Computed values

gas-phase ion-pair formation e⁻ + SiH2(NsBu2) → SiH(NsBu2)⁺ + H⁻ + e⁻
functional: B2GP-PLYP-D3(BJ)//ωB97X-D3(BJ)
remark: not checked against measurements
thermochemical threshold energy at 0 K: 9.13 eV

RuAl (CsCl structure) Σ3 (112)[1-10] STGB containing S substituted for Ru, solute coverage of 4.59 nm⁻²
functional: PBEsol + Landauer transport
remark: the same calculation in r2SCAN missed its lab check on pure metals' clean boundaries; the solute changed the boundary's structure; may not be converged
specific resistance added to the clean boundary's: 1.27 fΩ m²
specific resistance: 1.90 fΩ m²
mean electron reflection probability: 72.2 %
Landauer conductance per area: 0.3806 ×10¹⁵ S/m²

Ca/Ti co-substituted wurtzite Al0.67Sc0.33N with cation-site fractions of 2.08% Ca and 2.08% Ti, cell and ions relaxed to zero stress, single Al30Sc16TiCaN48 SQS cell
functional: r²SCAN
static permittivity perpendicular to c (at fixed strain): 9.73
static permittivity along c (at fixed strain): 13.39

zincblende gallium antimonide (F-43m), As_{i}, atoms exchanged with reservoirs of the pure elements
functional: HSE06
remark: an unsure finite-size correction; a lower state may be missing; not checked against measurements
formation energy with Fermi level in mid gap: 2.93 eV
most stable charge with Fermi level in mid gap: 1 e
formation energy with Fermi level at valence band top (charge +1): 2.49 eV
formation energy with Fermi level at valence band top (charge 0): 3.01 eV
formation energy with Fermi level at valence band top (charge -1): 3.56 eV

AlMe3 adsorbed on bare bixbyite In2O3(111), coverage 0.56 per nm², intact
functional: RPBE-D3//r²SCAN+rVV10
remark: not checked against measurements; counts from the monomer, though the vapour can be largely dimers; at best metastable, as a reacted form is lower in r2SCAN+rVV10
adsorption energy (negative if bound): -1.88 eV

tetragonal copper dialuminide (I4/mcm), Co_{Al}
functional: PBEsol on r²SCAN geometries
magnetic moment of Co: 0.0 μB

gaseous ZrF2(OH), name: difluoro(hydroxo)zirconium
functional: PBE0-D3(BJ)//ωB97X-D3(BJ)
remark: not checked against measurements
vertical ionization energy: 7.63 eV
adiabatic ionization energy: 7.33 eV
vertical electron affinity: 0.57 eV
adiabatic electron affinity: 0.65 eV
anion vertical detachment energy: 0.94 eV

amorphous indium gallium zinc oxide with an atomic ratio of In:Ga:Zn = 2:1:1, O atom (bonded to 1 In, 1 Ga and 1 Zn; 2.22 Å from the defect) at an O vacancy (charge +2; the missing O was bonded to 3 In and 1 Zn; nearest metals In at 2.1 Å, In at 2.4 Å, Zn at 2.5 Å, In at 2.8 Å and Zn at 3.1 Å)
functional: HSE06 on r²SCAN geometries
remark: such values missed their lab check; a learned potential made the glass; includes a lasting rearrangement of the glass
quadrupole coupling C_Q of ¹⁷O: 5.32 MHz

gaseous IrCl2Br2, name: dibromodichloroiridium
functional: r²SCAN-D4//ωB97X-D3(BJ)
remark: not checked against measurements
anion vertical detachment energy: 4.14 eV

gas-phase reaction Ga(dmap) + H2O → Ga(OH) + Hdmap, dmap: 1-dimethylamino-2-propoxo
functional: transition-state theory on ωB97M(2)//PBE0-D3(BJ)
remark: not checked against measurements; the saddle lies below the separated products; the reactants first form a complex; the barrier from the reactants' complex may be much higher
log10 of the rate per molecule in s⁻¹ under 100 Pa of the co-reactant (200 °C): 2.9
log10 of the rate per molecule in s⁻¹ under 100 Pa of the co-reactant (300 °C): 2.7
log10 of the rate per molecule in s⁻¹ under 100 Pa of the co-reactant (400 °C): 2.6

isolated neutral He–Ir atom pair, lowest potential curve found, separated-atom asymptote set to zero
functional: scalar-relativistic ωB97M-V
remark: not checked against measurements
interaction energy (0.35 Å apart): 694.9 eV
interaction energy (0.4 Å apart): 489.9 eV
interaction energy (0.45 Å apart): 351.4 eV
interaction energy (0.5 Å apart): 255.8 eV

amorphous In-Zn oxide (In:Zn = 1:5), Zn atom (bonded to 5 O at 2.03 to 2.12 Å), defect-free, quenched sample 1
functional: HSE06 on r²SCAN geometries
remark: such values missed their lab check; a learned potential made the glass
quadrupole coupling C_Q of ⁶⁷Zn: 10.3 MHz

dissociative electron attachment to gas-phase BCl(NH2) forming NH2⁻ and BCl
functional: CCSD(T)//ωB97X-D3(BJ)
remark: not checked against measurements
thermochemical threshold energy at 0 K: 3.17 eV

TaI5* on Al-terminated Al3Ta(110)
functional: r²SCAN+rVV10//rev-vdW-DF2
remark: the same calculation in rev-vdW-DF2 missed its lab check; some starts fell apart, so it may be short-lived
adsorption energy (negative if bound): -2.89 eV
formation energy (against Ta(s), HI(g) and H2(g)): -6.45 eV

unsaturated bond on a Si atom bonded to three C atoms, close to the interface of SiO2 on 4H-SiC(1-100), site 0.4 Å into 4H-SiC from slab interface 2
functional: HISS
remark: one site in one model; shallow levels aren't counted; a nearby site is lower; a lower state of another sort isn't counted
stable charge with the Fermi level at the VBM of 4H-SiC: 1 e
stable charge with the Fermi level at the CBM of 4H-SiC: -1 e

the gas-phase oxidative addition Pt(acac)2 + HCl → PtH(acac)2Cl, acac: acetylacetonate
functional: r²SCAN-D4//ωB97X-D3(BJ)
remark: the same calculation in ωB97M-V missed its lab check on transition metals' reaction enthalpies; a species has a lower, rearranged form
reaction enthalpy at 298 K: -10.2 kJ/mol